Calculated properties

- Y3TiO in Pm-3m: LAK V/N 23 Å³/atom